First-principles data

Formula	Space group	Case	Functional	Remark	Result
Si$_2$Ti	No. 70	C54, lattice parameters b < a < c, pure shear stress on (001) in the [110] direction	DFT (PBEsol)	-	τ$_{true}$ at shear strain γ = 21% 15.8 GPa; τ$_{true}$ at shear strain γ = 23.6% 16.3 GPa; τ$_{true}$ at shear strain γ = 24.5% 16.3 GPa; τ$_{true}$ at shear strain γ = 25.4% 16.1 GPa; τ$_{true}$ at shear strain γ = 26.2% 15.6 GPa; τ$_{true}$ at shear strain γ = 28% 13.6 GPa
polar orthorhombic (Pca21) ZrO2 with Y on 18.8% of the cation sites and compensating vacancies on 4.69% of the O sites	-	stress-free, one quasi-random Zr26Y6O61 cell	r2SCAN+rVV10	the polar phase is strongly distorted; a more distorted form of the stress-free polar phase is lower	density (ρ) 5.806 g/cm^3; ω$_{eff}$ of the polar phonons 262 cm⁻¹
initially bare RuAl(110), after adsorbing 12.0 Br per nm²	-	reaction HBr(g) → Br(surface) + 1/2 H2(g), 1.00 nm² cell	rev-vdW-DF2//r2SCAN+rVV10	r2SCAN+rVV10 missed its lab check; a rebuilt layer, which a real surface needn't reach; r2SCAN+rVV10's magnetism here may be an artefact	coverage-averaged reaction energy, 0 → this coverage -1.16 eV
amorphous In$_2$O$_3$ (a-In$_2$O$_3$)	-	H atom (neighbours In at 1.76 Å (which has 4 O); nearest O at 2.83 and 2.96 Å) at an O vacancy holding one H (charge -1; as H on metal; the missing O was bonded to 3 In; nearest metals In at 2.1 Å, In at 2.4 Å, In at 2.5 Å, In at 3.2 Å and In at 3.6 Å)	LAK on r2SCAN geometries	such values missed their lab check, which had only other elements; a learned potential made the glass; it may ionize in a larger cell; metals trap two of the electrons, and in HSE06 such forms are almost never as stable as charge +1; includes a lasting rearrangement of the glass	NQCC C_Q for ²H 0.060 MHz; electric field gradient asymmetry parameter 0.06
PbS$_6$Ta$_3$	No. 193	cell and coordinates from the r²SCAN meta-GGA	r2SCAN + SOC	-	Fermi velocity averaged over the Fermi surface 4.00 ×10⁵ m/s
SiH2(NHtBu)2 adsorbed on hydroxylated monoclinic HfO2(-111), with 2.3 terminal OH and 2.3 bridging OH per nm²	-	coverage 0.76 per nm², intact	r2SCAN+rVV10	not checked against measurements	adsorption energy E$_{ads}$ (negative = exothermic) -1.73 eV
alpha-Al$_2$O$_3$	-	substitutional As impurity at the Al site, zero net charge	HSE06 (partly with r2SCAN force constants) + T-matrix	not checked against measurements	phonon-scattering resonance frequency f$_{res}$ 4.7 THz
gas-phase dissociative ionization e⁻ + LaCl2(NHMe) → LaCl(NHMe) + Cl⁺ + 2 e⁻	-	-	ωB97M-V//ωB97X-D3(BJ)	not checked against measurements	0 K thermochemical threshold energy 18.49 eV
GaN	P63mc	ordered alloy with In on 1 of 2 Ga sites, wurtzite structure, neutral GaInN2 cell of symmetry P3m1, In fills whole (0001) planes, in shear on (10-10) along [-12-10], other stresses relaxed	DFT (PBEsol)	not checked against measurements; earlier instabilities weren't tested	theoretical strength in shear τ$_{th}$ (first local maximum of the Cauchy stress) 11.8 GPa; critical engineering shear strain at the stress peak 24.5 %; relative change in theoretical shear strength compared with the undoped material -38.6 %
CH$_3$NHC(ads) → CH$_3$NC(ads) + H(ads) on the Mo(110) surface	-	-	optB88-vdW//rev-vdW-DF2	the same calculation in rev-vdW-DF2 missed its lab check	forward activation barrier from the adsorbed reactant 1.07 eV
H–Si(100)(2×1) with one Si–H bond per dimer atom	-	C atom (in C10H24MoN3; bonded to 3 H and N; one of 2 alike) of the adsorbed product of the step Si-H* + Mo(NtBu)2(NMe2)2 → Si-Mo(NtBu)2(NMe2)* + HNMe2, at a coverage of 0.85/nm²	PBEsol ΔSCF on r2SCAN+rVV10 geometries	not checked against measurements; the product may have lower forms	core-level C 1s binding-energy shift (relative to C bonded to 3 H and N in gaseous Mo(NtBu)2(NMe2)2) -0.14 eV
the gas-phase reaction Al(C2H5)2(CH3) → Al(C2H5)(CH3) + C2H5	-	-	a collision-limit estimate on r2SCAN-D4//PBE0-D3(BJ) with Lindemann falloff	not checked against measurements	log10 of the upper-bound first-order rate constant (s⁻¹) at 300 °C under 100 Pa of N$_2$ -6.9
the aqueous cleavage of the Si-O bond of Si(CH3)3-OSiH3 (a cluster model of a low-k organosilicate) by water (helped by H2SO4)	-	3 further explicit waters, etchant at 1 mol/L, its parts already together, associative path	ωB97M-V/SMD//B3LYP-D4	this method missed its lab check	electronic energy ΔE of the prereaction complex referenced to the free reactants -29.9 kJ/mol; electronic energy of the first saddle point (Si–O bond making with H transfer) relative to the separated-reactant asymptote 31.7 kJ/mol; electronic energy of the adduct intermediate relative to the separated reactants 22.4 kJ/mol; electronic energy ΔE$_{el}$ of the second TS (H transfer with rupture of the Si–O bond) referenced to the infinitely separated reactants 24.8 kJ/mol; E$_{el}$(product complex) − E$_{el}$(separated reactants) -20.4 kJ/mol
electron-impact ion-pair formation from gas-phase HfCl$_3$(NH$_3$) producing HfCl$_3$⁻ and NH$_3$⁺	-	-	CCSD(T)//ωB97X-D3(BJ)	not checked against measurements	0 K thermochemical threshold energy 9.69 eV
SiH$_3$Cl adsorption complex on clean Ir(111)	-	coverage 0.98 per nm², reacted: split into SiCl (on Ir) and 3 × H (on Ir), 3 Si-H bonds opened	RPBE	-	min. d(Si–Ir), adsorbate Si to surface Ir 2.30 Å
gas-phase reaction SiH3(StBu) → SiH2 + tBuSH	-	-	PBE0-D3(BJ)	not checked against measurements	ΔrH(298 K) 289.7 kJ/mol; entropy change of the reaction at 298 K and 1 bar 156 J/(mol K)